Formula & Space group & Case & Method & Remark & Result \\
\hline
(111) surface of gold carrying 3.4 Cl per nm² on the terrace & - & etch step *AuCl2 + *Cl → AuCl3(g) (the Au is an adatom, and takes Cl from the terrace), surface area of 1.16 nm² per cell & RPBE//r2SCAN+rVV10 & not checked against measurements; the saddle may be that of another motion & activation barrier 0.76 eV \\
Hf0.5Zr0.5O2 in the antipolar Pbca structure, dual-substituted on the cation sublattice with 6.25% Y and 3.12% W & - & unstressed, disorder represented by a single Zr15Hf14Y2WO64 quasirandom cell & r2SCAN & not checked against measurements & shortest edge of the pseudocubic cell 5.040 Å; middle edge of the pseudocubic cell 5.095 Å; longest edge of the pseudocubic cell 5.257 Å \\
Ba,Ta-codoped polar orthorhombic HfO2 (Pca2₁) with 6.25% Ba and 12.5% Ta on the cation sites & - & unstressed, disorder represented by a single Hf26Ta4Ba2O64 quasirandom cell & r2SCAN+rVV10 & not checked against measurements & lattice constant a 5.269 Å; lattice constant b 5.061 Å; lattice constant c 5.069 Å \\
a-InZnO (In:Zn = 1:1) & - & Zn atom (bonded to 4 O and 1 H; to 4 O without the defect; 2.19 Å from the defect) at interstitial H (charge -1; as H on metal; nearest metals Zn at 1.6 Å, In at 1.9 Å, Zn at 2.2 Å, In at 3.2 Å and In at 3.2 Å) & HSE06 on r2SCAN geometries & such values missed their lab check; a learned potential made the glass; usually not the lowest form at this charge & quadrupole coupling C_Q of ⁶⁷Zn -14.5 MHz \\
alpha-GaN & - & F_i–Sc_Ga center, net magnetization 1 μB (q = 0), 0 μB (q = -1) & DD-r2SCAN + one-dimensional multiphonon theory with HSE06 coupling & one charge is never the lowest (negative U); other routes probably dominate; such values missed their lab check badly, and real capture can be far faster & direct multiphonon capture cross-section at 300 K (electron capture at charge 0) 7.2e-21 cm² \\
pristine Co(0001) & - & ordered monolayer of the alkyne C12H5F17 (R-C≡CH → RCC* + ½ H2, R = 1H,1H,2H,2H-perfluorodecyl), 3.81 × 10¹⁴ molecules/cm², 2 per cell & rev-vdW-DF2 & this kind of calculation missed its lab check & monolayer thickness (from the uncoated surface's top atom to the molecules', not counting H) 14.3 Å \\
amorphous In-Ga-Zn-O (In:Ga:Zn = 5:1:6) & - & O atom (bonded to 4 In; 3.12 Å from the defect) at an O vacancy (charge 0; the missing O was bonded to 2 In and 2 Zn; nearest metals In at 1.7 Å, Zn at 1.7 Å, In at 2.4 Å, Zn at 2.7 Å and Zn at 3.1 Å) & LAK on r2SCAN geometries & such values missed their lab check; a learned potential made the glass; the sign means little, as η is near 1 & quadrupole coupling C_Q of ¹⁷O 1.53 MHz \\
an extra Pt atom in organosilicate glass (SiCOH) with CH2 as a quarter of its bridges & - & charge +2, Fermi level at mid-gap, mean over cells' lowest sites & DD-PBE0 on r2SCAN geometries & not checked against measurements; the glass is a bond-switching model & solution energy (against a free Pt atom) 1.67 eV \\
beta-Ga2O3 & C2/m & vanadium (V, which isn't a vacancy) on Ga's site, charge 0, spin 1, on the Ga site with 6 O at a mean 2.00 Å, about Cs symmetry, nucleus: O with 2 Ga at 1.84 Å and 1 V at 1.95 Å, 1.95 Å from the atom with the most spin & DD-PBE0 on HSE06 geometries & - & isotropic ¹⁷O hyperfine coupling a 3.93 MHz; axial ¹⁷O hyperfine coupling b (A∥ = a + 2b) 1.42 MHz; quadrupole coupling eQVzz/h of ¹⁷O 4.96 MHz; net spin on the atom (in its Voronoi cell) 0.008 electrons \\
CH3O adsorbed on Mo(110) precovered with 1.7 C6H6 per nm² & - & 1.75 nm² cell & optB88-vdW//rev-vdW-DF2 & the same calculation in rev-vdW-DF2 missed its lab check on clean surfaces; the clean surface's cell may differ in width & change in adsorption energy from the clean surface (positive if weaker) 0.12 eV \\
gas-phase dissociative ionization e⁻ + CrCp(CO)(NO) → CrCp(NO)⁺ + CO + 2 e⁻ & - & - & r2SCAN-D4//ωB97X-D3(BJ) & not checked against measurements; a ground state's spin is unsure & thermochemical threshold energy at 0 K 8.60 eV \\
β-Si3N4(0001) with 6.0 Si-H and 6.0 NH per nm² & - & Hf atom (bonded to H and 4 Cl) of intact adsorbed HfCl4, areal coverage of 0.67 per square nanometer & HSE06 ΔSCF on r2SCAN+rVV10 geometries & not checked against measurements; less sure, as electrons probably drifted into a level that the hole pulls down; less sure for a transition metal in a compound & core-level Hf 4f7/2 binding-energy shift (relative to Hf bonded to 4 Cl in gaseous HfCl4) -1.58 eV \\
indium gallium zinc oxide InGaZnO4 & - & recoiling O atom, layered, Ga/Zn-ordered structure, axes b < a < c, bonded to 3 In and 1 Zn, 182-atom cell at 0 K, kicked along [-0.74 1 -0.52], 51° from pointing at a bonded neighbour, on a line that passes 0.7 Å from the Ga atom 3.8 Å ahead & r2SCAN molecular dynamics & this method missed its lab check in oxides; may be off, as a trajectory didn't conserve energy well; may depend on the k-points and the cell's size; from the kinematics of one head-on collision with a free atom & minimum H ion energy to give the threshold recoil (for any lasting damage) 73.5 eV; minimum He ion energy to give the threshold recoil (for any lasting damage) 25.6 eV; minimum B ion energy to give the threshold recoil (for any lasting damage) 17.0 eV; minimum F ion energy to give the threshold recoil (for any lasting damage) 16.5 eV; minimum Ar ion energy to give the threshold recoil (for any lasting damage) 20.1 eV; minimum As ion energy to give the threshold recoil (for any lasting damage) 28.3 eV \\
Ta(CH3)3Cl2* → Ta(CH3)2Cl2* + CH3* step on Si-terminated TaSi2(10-12) already holding 3.9 N(CH3)2* per nm² & - & in-plane cell area 1.53 nm² & r2SCAN+rVV10//rev-vdW-DF2 & the same calculation in rev-vdW-DF2 missed its lab check on clean surfaces' barriers; the layer rearranges into a higher form than its reference, and a lower one may exist; getting through the layer probably has a higher barrier; it binds differently on the clean surface & energy of the transition state less that on the clean surface, both relative to the gas 2.59 eV \\
monoclinic ZrO2 & - & Nb_Zr–N_O center, charge -1, spin 1/2, on the O site with 4 Zr at a mean 2.21 Å, about C1 symmetry, nucleus: Zr with 7 O at 2.05 to 2.28 Å, 3.43 Å from the atom with the most spin & HSE06 & hardly checked against measurements for such a metal; the isotropic part is numerically unsure by about 3 MHz; the isotropic part lacks core polarization & principal ⁹¹Zr hyperfine value (smallest in size) -8.22 MHz; principal ⁹¹Zr hyperfine value (middle in size) -9.35 MHz; principal ⁹¹Zr hyperfine value (largest in size) -10.2 MHz \\
reaction H2* → 2 H* on Si-terminated tetragonal WSi2(112) precovered with 4.8 CH per nm² & - & in-plane cell area 1.24 nm² & harmonic transition-state theory on r2SCAN+rVV10//rev-vdW-DF2 & the same calculation in rev-vdW-DF2 missed its lab check on clean surfaces' barriers; the surface itself rearranges & log10 of the forward rate constant in s⁻¹ (200 °C) 3.8; log10 of the forward rate constant in s⁻¹ (300 °C) 4.8; log10 of the forward rate constant in s⁻¹ (400 °C) 5.5; log10 of the backward rate constant in s⁻¹ (300 °C, per site at unit coverages) -5.4; log10 of the reaction probability per collision from the gas (300 °C, if the layer doesn't block it) -6.7 \\